Computed values

Calculations on InIrO4 (P21/c) with r2SCAN (remark: may be too low, without LO-TO splitting) yield a highest phonon frequency ω_max of 719 cm-1.